We ran r2SCAN on GaLiN4Sr2Zn2 (space group #4) and found that its magnetization M is 0.0 μ_B/atom.
We ran r2SCAN on O10RbTaTi2Y2 (space group #14) and found that its magnetization M is 0.0 μ_B/atom.
When CNb2S2 (space group #65) is calculated with r2SCAN, the magnetization M is 0.0 μ_B/atom.
When Co3Pd4Rh2 (space group #12) is calculated with r2SCAN, the magnetization M is 1.1 μ_B/atom.
When CuIrMg (space group #74) is calculated with PBEsol, the magnetization M is 0.0 μ_B/atom.
We ran r2SCAN on AlGa3Ni6Zn2 (space group #156) and found that its magnetization M is 0.0 μ_B/atom.
When ZnBe3Te4 (space group I-42m) is calculated with r²SCAN+rVV10, the magnetization M is 0.0 μ_B/atom.
We ran r²SCAN+rVV10 on Be5Hf3Tl (space group #166) and found that its magnetization M is 0.0 μ_B/atom.
When Li2ZrTeO6 (space group R3) is calculated with r2SCAN, the magnetization M is 0.0 μ_B/atom.
We ran r2SCAN on InN5Ti4 (space group #166) and found that its magnetization M is 0.0 μ_B/atom.
We ran r2SCAN on C2ReSc (space group #160) and found that its magnetization M is 0.0 μ_B/atom.
When Au2Hg7Nb2Pb5S4 (space group #156) is calculated with r2SCAN (remark: the magnetic order is undecided), the magnetization M is 0.0 μ_B/atom.
We ran r2SCAN on B3Ru8 (space group #194) and found that its magnetization M is 0.0 μ_B/atom.
When thallium hexafluorogermanate (space group #166) is calculated with r2SCAN, the magnetization M is 0.0 μ_B/atom.
We ran r2SCAN on In6RuSi2O8 (space group Fm-3m) and found that its magnetization M is 0.0 μ_B/atom.
We ran HSE06 on BeMgTe2 (space group #33) and found that its magnetization M is 0.0 μ_B/atom.
We ran r2SCAN on AlNY2 (space group #63) and found that its magnetization M is 0.1 μ_B/atom.
When RbSc9Zr4O2 (space group P-6m2) is calculated with r2SCAN (remark: the magnetic order is undecided), the magnetization M is 0.2 μ_B/atom.
When Se4SrY2 (space group #62) is calculated with r²SCAN+rVV10, the magnetization M is 0.0 μ_B/atom.
When GaMgN4SbZn (space group #7) is calculated with r2SCAN, the magnetization M is 0.0 μ_B/atom.
When CdCs30Ge32 (space group #3) is calculated with HSEsol, the magnetization M is 0.0 μ_B/atom.
We ran r²SCAN+rVV10 on Cd2SeTe2Zn (space group #36) and found that its magnetization M is 0.0 μ_B/atom.
When Ca2NH (space group Pnma) is calculated with revTPSS, the magnetization M is 0.0 μ_B/atom.
When CsLiZn12Al2 (space group Cm) is calculated with r²SCAN+rVV10, the magnetization M is 0.0 μ_B/atom.
When Ba14RhAg13Sb13H (space group P-6) is calculated with HSEsol, the magnetization M is 0.0 μ_B/atom.
We ran r2SCAN on NdSc(BO3)2 (space group R-3) (remark: 4f moments left out) and found that its magnetization M is 0.0 μ_B/atom.
When BaO4Tb2 (space group #63) is calculated with r2SCAN (remark: 4f moments left out), the magnetization M is 0.0 μ_B/atom.
When Co7Ni3 (space group Amm2) is calculated with r2SCAN, the magnetization M is 1.5 μ_B/atom.
We ran r²SCAN+rVV10 on Ac2AsSb (space group #194) and found that its magnetization M is 0.0 μ_B/atom.
We ran r²SCAN+rVV10 on Lu2O12Si3Sr3 (space group #230) and found that its magnetization M is 0.0 μ_B/atom.
We ran r²SCAN+rVV10 on InRbTe2 (space group #140) and found that its magnetization M is 0.0 μ_B/atom.
We ran r2SCAN on NaO12Sr5Zn6 (space group #31) (remark: the magnetic order is undecided) and found that its magnetization M is 0.0 μ_B/atom.